{"compound": "radium magnesium sulfide RaMg2S3", "space_group": "Immm, #71", "system": "(010) surface plane, t_film = 13.0 Å", "method": "PET-MAD-S 1.6 (machine-learned potential)", "surface energy [J/m2]": 0.6}